With r²SCAN, we obtain for C at the Σ13 (320)[001] STGB in fcc Cu (most favorable segregation site, 1 solute per 0.69 nm²) a nearest Cu neighbour distance from the C solute of 1.95 Å, a Bader partial charge of the C impurity atom of -0.98 e and an atomic volume of the C solute (Voronoi) of 8.0 Å³.

With r²SCAN, we obtain for carbon at the coincidence-site-lattice interface between copper (111) and tantalum-terminated rock-salt TaN(111) (preferred site, area per solute 0.72 nm², surface cell ratio 13:9, relative rotation 13.9°, residual TaN strain -2.3% / -2.3%) (remark: an idealized interface, with no sites tried inside the TaN; the partner has distorted) a nearest Cu neighbour distance from the C solute of 1.93 Å, a nearest Ta neighbour distance from the C solute of 2.09 Å, a Bader partial charge of the C impurity atom of -1.45 e and an atomic volume of the C solute (Voronoi) of 9.0 Å³.

Calculations on C segregated to the coincidence interface between Cu(001) and TiN(001) (preferred site, area per solute 0.83 nm², surface cell ratio 13:9, relative rotation 33.7°, residual TiN strain 1.5% / 1.5%) with r²SCAN (remark: an idealized interface, with no sites tried inside the TiN) yield a nearest Cu neighbour distance from the C solute of 1.96 Å, a nearest Ti neighbour distance from the C solute of 2.04 Å, a Bader partial charge of the C impurity atom of -1.23 e and an atomic volume of the C solute (Voronoi) of 8.3 Å³.

With r²SCAN, we obtain for C segregant at the Al-terminated Cu(111)/α-Al2O3(0001) coincidence interface (preferred site, area per solute 0.72 nm², surface cell ratio 13:4, relative rotation 13.9°, residual Al2O3 strain -4.2% / -4.2%) (remark: an idealized interface, with no sites tried inside the Al2O3) a nearest Cu neighbour distance from the C solute of 1.87 Å, a nearest Al neighbour distance from the C solute of 2.03 Å, a Bader partial charge of the C impurity atom of -1.31 e and an atomic volume of the C solute (Voronoi) of 8.9 Å³.